Calculations on C5H9NO3S [P212121] with r²SCAN+rVV10 yield a C 2p orbital occupancy per atom of 2.5, an occupied C 2p band center relative to the valence band maximum of -5.24 eV, a H 1s orbital occupancy per atom of 0.6, an occupied H 1s band center relative to the valence band maximum of -5.51 eV, an O 2p orbital occupancy per atom of 4.7 and an occupied O 2p band center relative to the valence band maximum of -3.71 eV.

Calculations on Y3Ag2Sn4 [C2/m] with DFT-r2SCAN yield a Sn 5p orbital occupancy per atom of 3.0 and a mean energy of the filled tin 5p states measured from the Fermi level of -2.84 eV.

With DFT-r2SCAN, we obtain for Fe2Co3Pt [P-1] a Fe 3d orbital occupancy per atom of 6.7, a mean energy of the filled iron 3d states measured from the Fermi level of -3.07 eV, a Co 3d orbital occupancy per atom of 7.7, a mean energy of the filled cobalt 3d states measured from the Fermi level of -2.71 eV, a Pt 5d orbital occupancy per atom of 9.0 and a mean energy of the filled platinum 5d states measured from the Fermi level of -4.18 eV.

Calculations on Ta2Ni3Ga [P63/mmc] with DFT-r2SCAN yield a Ga 4p orbital occupancy per atom of 2.7 and a mean energy of the filled gallium 4p states measured from the Fermi level of -3.89 eV.

Calculations on AgTeO2(NO3) [Pbcn] with DFT-r2SCAN yield an Ag 4d orbital occupancy per atom of 9.9, an occupied Ag 4d band center relative to the valence band maximum of -1.11 eV, a N 2p orbital occupancy per atom of 1.8, an occupied N 2p band center relative to the valence band maximum of -8.40 eV, a Te 5s orbital occupancy per atom of 1.5 and an occupied Te 5s band center relative to the valence band maximum of -9.21 eV.

With r²SCAN+rVV10, we obtain for Rb3Ac2USe6 [C2/m] a U 5f orbital occupancy per atom of 3.2, an occupied U 5f band center relative to the valence band maximum of -0.11 eV, a Se 4p orbital occupancy per atom of 4.8 and an occupied Se 4p band center relative to the valence band maximum of -3.14 eV.

Calculations on Tl3Cd2VF9 [P-3m1] with r²SCAN+U yield a Tl 6s orbital occupancy per atom of 1.9, an occupied Tl 6s band center relative to the valence band maximum of -5.62 eV, a Tl 6p orbital occupancy per atom of 0.4, an occupied Tl 6p band center relative to the valence band maximum of -6.31 eV, a Cd 4d orbital occupancy per atom of 9.9 and an occupied Cd 4d band center relative to the valence band maximum of -9.01 eV.

With r²SCAN+rVV10, we obtain for CuTaTe3 [Pnma] a Cu 3d orbital occupancy per atom of 9.7, a mean energy of the filled copper 3d states measured from the Fermi level of -3.21 eV, a Ta 5d orbital occupancy per atom of 4.0, a mean energy of the filled tantalum 5d states measured from the Fermi level of -2.97 eV, a Te 5s orbital occupancy per atom of 1.8 and a mean energy of the filled tellurium 5s states measured from the Fermi level of -11.63 eV.

With DFT-r2SCAN, we obtain for Zr3Ti2Bi3 [P63/mcm] a Bi 6p orbital occupancy per atom of 3.6 and a mean energy of the filled bismuth 6p states measured from the Fermi level of -3.95 eV.

With DFT-r2SCAN, we obtain for Zr3Fe5P4 [Pm] a Zr 4d orbital occupancy per atom of 3.3, a mean energy of the filled zirconium 4d states measured from the Fermi level of -3.12 eV, a Fe 3d orbital occupancy per atom of 6.8, a mean energy of the filled iron 3d states measured from the Fermi level of -2.58 eV, a P 3p orbital occupancy per atom of 3.8 and a mean energy of the filled phosphorus 3p states measured from the Fermi level of -5.10 eV.

With r²SCAN+U, we obtain for NaMnPdO4 [Imma] a Mn 3d orbital occupancy per atom of 4.9, an occupied Mn 3d band center relative to the valence band maximum of -4.00 eV, a Pd 4d orbital occupancy per atom of 7.9, an occupied Pd 4d band center relative to the valence band maximum of -4.34 eV, an O 2p orbital occupancy per atom of 5.0 and an occupied O 2p band center relative to the valence band maximum of -3.75 eV.

With DFT-r2SCAN, we obtain for Ba2CaMg [P4/mmm] a Ba 5p orbital occupancy per atom of 6.0 and a mean energy of the filled barium 5p states measured from the Fermi level of -14.40 eV.